Task: estimate the DFT (LDA) result for Cl₆Cs₂LiSb (P4/mmm) (lattice fixed to that of Cs₂LiSbBr₆).
Answer: average distance from each atom to its closest neighbor 2.811 angstrom and average nearest-neighbor distance at the 2-coordinate Cl site 2.716 angstrom

Task: estimate the SCAN result for A15 GeMo₃.
Answer: N(E) within ~0.2 eV of E_F 0.487 states/eV per atom

Q: What does DFT-PBEsol give for C₂SiW (P3m1)?
A: The N(E) within ~0.4 eV of E_F is 0.354 states/eV per atom.

Task: estimate the HSE06@PBE result for Al₃O₆Y (R3).
Answer: computed minimum vertical band gap 6.905 eV